Computed values

Calculations on a Ge dangling bond back-bonded to three Ge atoms near the GeO$_{2}$/Ge(001) interface (1.5 Å into the Ge from interface 2, total charge -1, reaction: Ge-H + H in a bond of the channel → bare Ge + H2) with r²SCAN + transition-state theory with a kT/h prefactor (remark: one path at one site in one model; the bonds that change differ from those named; may include a change elsewhere in the stack; an end point may not be fully relaxed; the products have a lower arrangement; not checked against measurements) yield a log10 of the zero-point-corrected reverse rate per second (at 125 °C) of -3.0 and a log10 of the zero-point-corrected reverse rate per second (at 400 °C) of 3.7.

Calculations on Si dangling bond back-bonded to one Ge, one O and one Si near the interface of HfO$_{2}$/SiO$_{2}$ on Si$_{0.5}$Ge$_{0.5}$(001) pseudomorphically strained to Si (0.4 Å into the Si0.5Ge0.5 from interface 4, the lower (001) face of Si0.5Ge0.5 against SiO2, total charge 0, reaction: Si• + H2O → Si-OH + H) with HISS + transition-state theory with a kT/h prefactor (remark: one path at one site in one model; the released atom ends up bonded, not free; not checked against measurements) yield a log10 of the zero-point-corrected reverse rate per second (at 125 °C) of -8.2 and a log10 of the zero-point-corrected reverse rate per second (at 400 °C) of 0.7.

With RPBE + transition-state theory with a kT/h prefactor, we obtain for an O vacancy near the interface of SiO2 on Si0.5Ge0.5(001) strained to Si (0.9 Å into the Si0.5Ge0.5 from interface 1, total charge 0, reaction: Si-Si + H2O → Si-OH + H-Si) (remark: one path at one site in one model; the bonds that change differ from those named; not checked against measurements) a log10 of the zero-point-corrected reverse rate per second (at 125 °C) of -4.2 and a log10 of the zero-point-corrected reverse rate per second (at 400 °C) of 3.0.